Computed values

| Formula | System | Theory | Remark | Mean reaction energy (from zero up to this coverage) [eV] | Mean reaction energy (from 7.3 per nm² up to this coverage) [eV] |
|---|---|---|---|---|---|
| initially clean α-Al2O3(0001) slab in which 10.2 oxygen atoms per nm² have each been exchanged for 2 F | reaction O(surface) + 2 HF(g) → 2 F(surface) + H2O(g), simulation cell with a 1.37 nm² cross-section parallel to the surface | r²SCAN+rVV10 | not checked against measurements; a rebuilt layer, which a real surface needn't reach | -2.14 | -1.59 |